α-cristobalite SiO<sub>2</sub>(101) with 4.9 Q3 silanols (single Si-OH) per nm², reaction O-SiH2I* + H2O → O-SiH2(OH)* + HI (co-reactant's ligand exchange; following O-H* + SiH2I2 → O-SiH2I* + HI; the grafted Si is bonded to one O of the surface), surface cell area 1.63 nm²; r2SCAN+rVV10; length of the new Si-O bond in the product: 1.64 Å; length of the new H-O bond in the product: 0.98 Å